Computed values

formula & symmetry & system & functional & remark & result & experimental value \\
\hline
Ta$_7$Nb & Im$\bar{3}$m & - & DFT (PBE) & - & lowest optical phonon at the zone centre (negative if imaginary) 87.01 cm⁻¹ & - \\
nickel monoaluminide & R$\bar{3}$m & -0.8% uniaxial strain along [1-100] & DFT (PBE) & - & calculated band gap 0.00 eV & unstrained NiAl (CsCl structure, Pm-3m): band gap = 0 eV (metallic, no gap) \\
Mo$_2$SSe$_3$ & P3m1 & -1.5% biaxial strain in the (0001) plane & HSE06@PBE & - & calculated smallest direct gap 1.889 eV & - \\
HZO & Pmmn & -0.5% uniaxial strain along [100] & DFT (LDA) & - & electron effective mass 0.84 electron masses & - \\
InScSe$_2$ & I4/mcm & - & MACE-MPA-0 (machine-learned potential) & - & formation energy -1.01 eV per atom & - \\
GaAl$_3$N$_4$ & Pmm2 & - & PET-MAD-S 1.6 (machine-learned potential) & without LO-TO splitting & highest zone-center phonon 761 cm⁻¹ & - \\
MgCdZn$_2$O$_4$ & Amm2 & +1.6% uniaxial strain along [010], other dimensions held & HSE06@PBE & - & calculated smallest direct gap 2.255 eV & - \\
CdCl2-type CdBr2 & R-3m & - & r²SCAN+rVV10 & - & volume 28.8 Å³ per atom & - \\
WMo$_2$ & Fmmm & -1.5% biaxial strain in the (001) plane & DFT (PBE) & without LO-TO splitting & highest zone-center phonon 233 cm⁻¹ & - \\
Na$_2$Ti$_2$Sb$_2$O & I4/mmm & +3.6% biaxial strain in the (110) plane & DFT (PBE) & - & density of states within about 0.2 eV of the Fermi level 0.511 states/eV per atom; largest spin moment on one atom 0.000 μB; energy relative to the unstrained cell 11.79 meV/atom; mean in-plane stress, positive in tension 2.463 GPa & - \\
LaSbFe$_2$O$_6$ & R3 & - & PET-OMat-S (machine-learned potential) & - & volume 12.7 Å³ per atom & - \\
ZnGeN2 & R3m & - & mBJ & - & calculated band gap 0.25 eV & ZnGeN2 (Pna21): band gap = 3.3 eV (approximate value) \\